Computed values

Calculations on InSiO3 [P-31m] with DFT-PBEsol yield a C13 of 60.73 GPa, a C33 of 186.2 GPa, a C44 of 25.42 GPa, a Poisson's ratio (Voigt–Reuss–Hill average) of 0.317, a vL (polycrystal) of 6.439 km/s and an isotropic aggregate VS of 3.330 km/s.